{"formula": "rhombohedral FrKH2", "sg": "R-3m, no. 166", "xc": "r²SCAN+rVV10", "me* in the ab plane [mₑ]": 0.41, "conduction-band effective mass along c [mₑ]": 0.67}
{"formula": "tetragonal ordered Ag3In0.8Ga0.2", "sg": "P4/mmm, no. 123", "xc": "r²SCAN", "gallium 4s occupation number per atom": 1.5, "band center ε_4s − EF of occupied Ga states [eV]": -6.33, "gallium 4p occupation number per atom": 2.5, "band center ε_4p − EF of occupied Ga states [eV]": -3.31}
{"formula": "rhombohedral LaPtAu4", "sg": "R3m, no. 160", "xc": "r²SCAN", "average volume per atom [Å^3/atom]": 19.9}
{"formula": "hexagonal SrYNi2P2", "sg": "P6_3/mmc, no. 194", "xc": "r²SCAN", "imaginary part of the interband dielectric function at 3 eV": 4.4, "imaginary part of the interband dielectric function at 5 eV": 7.1}
{"formula": "monoclinic C14H15N3", "sg": "Cc, no. 9", "xc": "r²SCAN+rVV10", "minimum hydrogen–nitrogen bond distance d_min [angstrom]": 1.01, "minimum carbon–hydrogen bond distance d_min [angstrom]": 1.08, "minimum carbon–nitrogen bond distance d_min [angstrom]": 1.31}
{"formula": "tetragonal ordered Mg0.5Cd0.5InCl3", "sg": "P4mm, no. 99", "xc": "r²SCAN+rVV10", "cadmium 4d occupation number per atom": 10, "centre of gravity of the occupied Cd 4d states with respect to the top of the valence band [eV]": -7.46, "indium 5s occupation number per atom": 2.0, "centre of gravity of the occupied In 5s states with respect to the top of the valence band [eV]": -1.62, "indium 5p occupation number per atom": 0.7, "chlorine 3p occupation number per atom": 5.6}
{"formula": "orthorhombic SrNi2Cu3", "sg": "Cmcm, no. 63", "xc": "r²SCAN", "imaginary part of the interband dielectric function at 0.5 eV": 73, "imaginary part of the interband dielectric function at 0.75 eV": 40, "imaginary part of the interband dielectric function at 1 eV": 30, "imaginary part of the interband dielectric function at 1.25 eV": 27, "imaginary part of the interband dielectric function at 1.5 eV": 23, "imaginary part of the interband dielectric function at 2 eV": 16}
{"formula": "triclinic Ca2B8O15", "sg": "P-1, no. 2", "xc": "r²SCAN", "average net Bader charge per Ca atom [e]": 1.68, "average net Bader charge per B atom [e]": 2.43, "average net Bader charge per O atom [e]": -1.52}
{"formula": "C12H20OS4", "sg": "P-1", "xc": "r²SCAN+rVV10", "O-site Vzz [×10²¹ V/m²]": 15.9, "(Vxx − Vyy)/Vzz at the O site": 0.43, "O NQCC (absolute value) [MHz]": 9.86, "maximum oxygen nuclear quadrupole resonance (NQR) frequency [MHz]": 2.86}
{"formula": "orthorhombic La2Ga", "sg": "Immm, no. 71", "xc": "r²SCAN", "gallium 4p occupation number per atom": 1.9, "band center ε_4p − EF of occupied Ga states [eV]": -1.38}
{"formula": "monoclinic Rb4CuAuAs2", "sg": "C2/m, no. 12", "xc": "r²SCAN+rVV10 shifted to the HSE06 gap", "static refractive index n(0)": 2.53, "high-frequency dielectric constant ε∞": 6.39, "index of refraction n for 589 nm light": 3.05, "optical birefringence (λ → ∞)": 0.522, "birefringence at 589 nm": 0.944, "direct absorption edge (α = 1 μm⁻¹) [eV]": 2.24}
{"formula": "Na2BaV2O7", "sg": "R32", "xc": "r²SCAN", "average Bader volume per Na atom [Å3]": 9.8, "average Bader volume per Ba atom [Å3]": 26.9, "average Bader volume per V atom [Å3]": 7.9, "average Bader volume per O atom [Å3]": 20.8}
{"formula": "triclinic C9H14F6N3P", "sg": "P-1, no. 2", "xc": "r²SCAN+rVV10", "E_above_hull [meV atom⁻¹]": 149, "energy of cohesion [eV per atom]": 4.52, "D_calc [g/cm3]": 1.74}
{"formula": "orthorhombic Mo2CrSi6", "sg": "C222, no. 21", "xc": "r²SCAN with spin–orbit coupling", "VB spin splitting [meV]": 0.00, "spin-orbit-induced spin splitting in the conduction band [meV]": 0.00, "CB spin-splitting coefficient α [eV Å]": 0.11}
{"formula": "Sc5MgIn4", "sg": "Pmmm", "xc": "r²SCAN", "volume scaling exponent of the magnetic moment": 0.87, "incompressibility K [GPa]": 67.1}
{"formula": "NbPd6Zn", "sg": "P4/mmm", "xc": "r²SCAN", "minimum niobium–palladium bond distance d_min [angstrom]": 2.74, "NN Pd–Pd separation [angstrom]": 2.74, "minimum palladium–zinc bond distance d_min [angstrom]": 2.77}
{"formula": "tetragonal Cs2MgBr4", "sg": "I4/mmm, no. 139", "xc": "r²SCAN with spin–orbit coupling", "valence-band spin-orbit splitting ΔSO [eV]": 0.26, "VB spin splitting [meV]": 0.00, "valence-band spin-splitting coefficient α [eV Å]": 0.00, "spin-orbit-induced spin splitting in the conduction band [meV]": 0.00, "CB spin-splitting coefficient α [eV Å]": 0.00}
{"formula": "monoclinic AuTa2S6", "sg": "C2/m, no. 12", "xc": "r²SCAN+rVV10", "elastic constant C46 [GPa]": -2.7}
{"formula": "hexagonal TaCoRu", "sg": "P6_3/mmc, no. 194", "xc": "r²SCAN", "minimum tantalum–cobalt bond distance d_min [angstrom]": 2.44, "NN Ru–Ru separation [angstrom]": 2.64}
{"formula": "monoclinic AgCu2TeO6", "sg": "C2/c, no. 15", "xc": "r²SCAN shifted to the HSE06 gap", "refractive index along the b axis at 589 nm": 2.02, "589 nm index of refraction with vibration direction nearly normal to (001)": 2.77, "refractive index at 589 nm for light polarized at 3° to a": 5.30}
{"formula": "BaPdCu2Ga4", "sg": "R-3m", "xc": "r²SCAN", "spectral extent of optical hyperbolicity [eV]": 0.15, "mean imaginary part of the interband dielectric function from 800 to 2500 nm": 28}
{"formula": "monoclinic AgCu2F4", "sg": "C2/c, no. 15", "xc": "r²SCAN", "bulk modulus B [GPa]": 60}
{"formula": "monoclinic ordered AgTe0.5S0.5", "sg": "C2, no. 5", "xc": "r²SCAN", "unscreened Drude ħω_p [eV]": 4.18, "lowest bare plasma energy over all polarisations [eV]": 2.58, "lowest plasmon energy [eV]": 14.98, "plasmonic FOM (−Re ε/Im ε) at 633 nm": 0.20, "solar absorptance of an opaque sample [%]": 46, "luminous transmittance of a 10 nm thick film [%]": 43}
{"formula": "tetragonal Sc3ZrPt12", "sg": "P4/mmm, no. 123", "xc": "r²SCAN", "Zr-site Vzz [×10²¹ V/m²]": -0.39, "(Vxx − Vyy)/Vzz at the Zr site": 0.00, "Zr NQCC (absolute value) [MHz]": 1.66, "maximum zirconium nuclear quadrupole resonance (NQR) frequency [MHz]": 0.498}